DFT results

Task: estimate the r2SCAN+rVV10 result for a wurtzite-phase Al0.67Sc0.33N (0001) layer between two grounded Ti-terminated TiN (111) contacts (8 cation planes thick, ordered alloy with zigzag chains of the rarer cation, rock-salt TiN strained to fit the film, abrupt single-domain model, polarized from bottom to top, with one N vacancy in the outermost layer at the bottom interface, one per 55 Å², neutral cell, planes counted from the interface that the polarization points away from) (remark: not checked against measurements; the electrode is strained by up to 5.6%).
Answer: out-of-plane polar cation–anion displacement in cation layer 1 0.65 Å, out-of-plane polar cation–anion displacement in cation layer 2 0.54 Å, out-of-plane polar cation–anion displacement in cation layer 3 0.53 Å, out-of-plane polar cation–anion displacement in cation layer 4 0.54 Å, out-of-plane polar cation–anion displacement in cation layer 5 0.54 Å and out-of-plane polar cation–anion displacement in cation layer 6 0.54 Å

Q: What does r2SCAN+rVV10 give for the short-circuited Ru(0001)/Pca2_1-HfO2(111)/Ru(0001) heterostructure (6 cation planes thick, hcp Ru strained to fit the film, abrupt single-domain model, polarization counted from cubic fluorite, polarized from bottom to top, with one O vacancy just above cation plane 5 from the bottom (by its place in the cubic fluorite), on a site that is fourfold in the bulk, one per 45 Å², neutral cell, planes counted from the interface that the polarization points away from) (remark: not checked against measurements)?
A: The out-of-plane polar cation–anion displacement in cation layer 1 is 0.12 Å, the out-of-plane polar cation–anion displacement in cation layer 2 is 0.15 Å, the out-of-plane polar cation–anion displacement in cation layer 3 is 0.14 Å, the out-of-plane polar cation–anion displacement in cation layer 4 is 0.16 Å, the out-of-plane polar cation–anion displacement in cation layer 5 is 0.15 Å and the out-of-plane polar cation–anion displacement in cation layer 6 is 0.47 Å.

Task: estimate the r2SCAN+rVV10 result for a tetragonal PbZr0.5Ti0.5O3(001) thin film (space group P4mm) with nickel (001) top and bottom electrodes shorted together (17 cation planes thick, ending in PbO, ordered alloy, fcc Ni strained to fit the film, single domain, planes counted from the interface that the polarization points away from) (remark: not checked against measurements; an interface reacted).
Answer: out-of-plane polar cation–anion displacement in cation layer 1 0.90 Å, out-of-plane polar cation–anion displacement in cation layer 2 0.38 Å, out-of-plane polar cation–anion displacement in cation layer 3 0.47 Å, out-of-plane polar cation–anion displacement in cation layer 4 0.35 Å, out-of-plane polar cation–anion displacement in cation layer 5 0.49 Å and out-of-plane polar cation–anion displacement in cation layer 6 0.36 Å

Q: What does r2SCAN+rVV10 give for a shorted capacitor of wurtzite Al0.86Sc0.14N (0001) between Ni(111) electrodes (8 cation planes thick, ordered alloy with zigzag chains of the rarer cation, fcc Ni strained to fit the film, abrupt single-domain model, planes counted from the interface that the polarization points away from) (remark: not checked against measurements)?
A: The out-of-plane polar cation–anion displacement in cation layer 1 is 0.55 Å, the out-of-plane polar cation–anion displacement in cation layer 2 is 0.56 Å, the out-of-plane polar cation–anion displacement in cation layer 3 is 0.56 Å, the out-of-plane polar cation–anion displacement in cation layer 4 is 0.56 Å, the out-of-plane polar cation–anion displacement in cation layer 5 is 0.56 Å and the out-of-plane polar cation–anion displacement in cation layer 6 is 0.56 Å.

Q: What does r2SCAN+rVV10 give for a tetragonal KNbO3(001) thin film (space group P4mm) with silver (001) top and bottom electrodes shorted together (17 cation planes thick, ending in NbO2, fcc Ag strained to fit the film, started as one domain, polarity named as it started, planes counted from the interface that the polarization points away from) (remark: not checked against measurements; the film split into two opposed domains, so its polarization and field are only means)?
A: The out-of-plane polar cation–anion displacement in cation layer 1 is 0.24 Å, the out-of-plane polar cation–anion displacement in cation layer 2 is 0.14 Å, the out-of-plane polar cation–anion displacement in cation layer 3 is 0.20 Å, the out-of-plane polar cation–anion displacement in cation layer 4 is 0.11 Å, the out-of-plane polar cation–anion displacement in cation layer 5 is 0.16 Å and the out-of-plane polar cation–anion displacement in cation layer 6 is 0.09 Å.

Task: estimate the r2SCAN+rVV10 result for a wurtzite AlN(0001) film sandwiched between two W(110) electrodes under short-circuit boundary conditions (8 cation planes thick, bcc W strained to fit the film, abrupt single-domain model, polarized from bottom to top, with one N vacancy in the layer of cation plane 3 from the bottom, one per 42 Å², neutral cell, planes counted from the interface that the polarization points away from) (remark: not checked against measurements).
Answer: out-of-plane polar cation–anion displacement in cation layer 1 0.50 Å, out-of-plane polar cation–anion displacement in cation layer 2 0.50 Å, out-of-plane polar cation–anion displacement in cation layer 4 0.62 Å, out-of-plane polar cation–anion displacement in cation layer 5 0.62 Å, out-of-plane polar cation–anion displacement in cation layer 6 0.62 Å and out-of-plane polar cation–anion displacement in cation layer 7 0.62 Å

Task: estimate the r2SCAN+rVV10 result for a wurtzite-phase Ga0.67Sc0.33N (0001) layer between two grounded V-terminated VN (111) contacts (8 cation planes thick, ordered alloy with zigzag chains of the rarer cation, rock-salt VN strained to fit the film, single domain, planes counted from the interface that the polarization points away from) (remark: not checked against measurements; an interface reacted).
Answer: out-of-plane polar cation–anion displacement in cation layer 1 1.16 Å, out-of-plane polar cation–anion displacement in cation layer 2 0.59 Å, out-of-plane polar cation–anion displacement in cation layer 3 0.58 Å, out-of-plane polar cation–anion displacement in cation layer 4 0.59 Å, out-of-plane polar cation–anion displacement in cation layer 5 0.60 Å and out-of-plane polar cation–anion displacement in cation layer 6 0.61 Å

Q: What does r2SCAN+rVV10 give for a short-circuited metal-insulator-metal stack of hexagonal wurtzite GaN(0001) with SrO-terminated SrVO3(001) on both sides (8 cation planes thick, cubic perovskite SrVO3 strained to fit the film, abrupt single-domain model, planes counted from the interface that the polarization points away from) (remark: not checked against measurements; an electrode reconstructed)?
A: The out-of-plane polar cation–anion displacement in cation layer 1 is 0.64 Å, the out-of-plane polar cation–anion displacement in cation layer 2 is 0.59 Å, the out-of-plane polar cation–anion displacement in cation layer 3 is 0.59 Å, the out-of-plane polar cation–anion displacement in cation layer 4 is 0.59 Å, the out-of-plane polar cation–anion displacement in cation layer 5 is 0.59 Å and the out-of-plane polar cation–anion displacement in cation layer 6 is 0.59 Å.

Q: What does r2SCAN+rVV10 give for the short-circuited Ru(0001)/Pca2_1-Hf0.5Zr0.5O2(111)/Ru(0001) heterostructure (6 cation planes thick, ordered alloy, hcp Ru strained to fit the film, abrupt single-domain model, polarization counted from cubic fluorite, with V in place of all the outermost cations and 1/2 O added for each outermost cation at its top interface, polarized away from the top interface, planes counted from the interface that the polarization points away from) (remark: not checked against measurements)?
A: The out-of-plane polar cation–anion displacement in cation layer 1 is 0.26 Å, the out-of-plane polar cation–anion displacement in cation layer 2 is 0.16 Å, the out-of-plane polar cation–anion displacement in cation layer 3 is 0.16 Å, the out-of-plane polar cation–anion displacement in cation layer 4 is 0.16 Å, the out-of-plane polar cation–anion displacement in cation layer 5 is 0.16 Å and the out-of-plane polar cation–anion displacement in cation layer 6 is 0.21 Å.

Q: What does r2SCAN+rVV10 give for a wurtzite Al0.75Y0.25N(0001) film sandwiched between two Ni(111) electrodes under short-circuit boundary conditions (8 cation planes thick, ordered alloy with zigzag chains of the rarer cation, fcc Ni strained to fit the film, abrupt single-domain model, planes counted from the interface that the polarization points away from) (remark: not checked against measurements)?
A: The out-of-plane polar cation–anion displacement in cation layer 1 is 0.57 Å, the out-of-plane polar cation–anion displacement in cation layer 2 is 0.58 Å, the out-of-plane polar cation–anion displacement in cation layer 3 is 0.58 Å, the out-of-plane polar cation–anion displacement in cation layer 4 is 0.58 Å, the out-of-plane polar cation–anion displacement in cation layer 5 is 0.58 Å and the out-of-plane polar cation–anion displacement in cation layer 6 is 0.59 Å.

Q: What does r2SCAN+rVV10 give for a tetragonal BaTiO3(001) thin film (space group P4mm) with platinum (001) top and bottom electrodes shorted together (17 cation planes thick, ending in TiO2, fcc Pt strained to fit the film, abrupt single-domain model, with Hf in place of all the outermost cations at its top interface, polarized toward the top interface, planes counted from the interface that the polarization points away from) (remark: not checked against measurements)?
A: The out-of-plane polar cation–anion displacement in cation layer 1 is 0.06 Å, the out-of-plane polar cation–anion displacement in cation layer 2 is 0.14 Å, the out-of-plane polar cation–anion displacement in cation layer 3 is 0.15 Å, the out-of-plane polar cation–anion displacement in cation layer 4 is 0.13 Å, the out-of-plane polar cation–anion displacement in cation layer 5 is 0.15 Å and the out-of-plane polar cation–anion displacement in cation layer 6 is 0.13 Å.

Q: What does r2SCAN+rVV10 give for a shorted capacitor of wurtzite Al0.67Sc0.33N (0001) between a platinum (111) bottom electrode and a tungsten (110) top electrode (8 cation planes thick, ordered alloy with zigzag chains of the rarer cation, fcc Pt and bcc W strained to fit the film, abrupt single-domain model, polarized toward the top interface, planes counted from the interface that the polarization points away from) (remark: not checked against measurements; an electrode reconstructed)?
A: The out-of-plane polar cation–anion displacement in cation layer 1 is 0.42 Å, the out-of-plane polar cation–anion displacement in cation layer 2 is 0.50 Å, the out-of-plane polar cation–anion displacement in cation layer 3 is 0.49 Å, the out-of-plane polar cation–anion displacement in cation layer 4 is 0.49 Å, the out-of-plane polar cation–anion displacement in cation layer 5 is 0.49 Å and the out-of-plane polar cation–anion displacement in cation layer 6 is 0.49 Å.